DFT results

cubic gallium monoarsenide, complex of a Te substitutional on As and a N substitutional on As, charge state +1, Cs symmetry by PBEsol at r²SCAN's lattice → average distance between the defect N and its 4 neighbouring Ga atoms in a supercell of 64 lattice sites sampled at a single k-point 2.065 Å